Calculated properties

Formula  Symmetry  Method  Volume [Å³/atom]
K2AuCuTe2  C2/m  GGA-PBEsol  34.8